[r2SCAN+rVV10] one H atom on free-standing monolayer h-BN with a four-atom hole (one B and its three neighbours), at the transition state for passing through (remark: bonds of the sheet break open): harmonic wavenumber of the guest with the sheet held still (highest mode) = 1644 cm-1, harmonic wavenumber of the guest with the sheet held still (2nd highest mode) = 1417 cm-1, harmonic wavenumber of the guest with the sheet held still (3rd highest mode, negative if imaginary) = -601 cm-1
[r2SCAN+rVV10] single N atom on suspended graphene containing a 21.8° pentagon-heptagon tilt grain boundary, transition-state structure for through-plane transport (remark: bonds of the sheet break open): harmonic wavenumber of the guest with the sheet held still (highest mode) = 1475 cm-1, harmonic wavenumber of the guest with the sheet held still (2nd highest mode) = 805 cm-1, harmonic wavenumber of the guest with the sheet held still (3rd highest mode) = 123 cm-1
[r2SCAN+rVV10] one Si atom on free-standing graphene with a four-atom hole (one C and its three neighbours), where it lands: harmonic wavenumber of the guest with the sheet held still (highest mode) = 460 cm-1, harmonic wavenumber of the guest with the sheet held still (2nd highest mode) = 448 cm-1, harmonic wavenumber of the guest with the sheet held still (3rd highest mode) = 177 cm-1
[r2SCAN+rVV10] single Cl atom on free-standing monolayer 1H-WS2 with two S vacancies, one per face, as close together as possible, landing-site geometry: harmonic wavenumber of the guest with the sheet held still (highest mode) = 285 cm-1, harmonic wavenumber of the guest with the sheet held still (2nd highest mode) = 279 cm-1, harmonic wavenumber of the guest with the sheet held still (3rd highest mode) = 275 cm-1